Computed values

We ran HSEsol+SOC on YPt2Al (P63/mmc) and found that its near-Fermi-level density of states (DOS, window half-width ≈ 0.2 eV) is 0.437 states/eV per atom.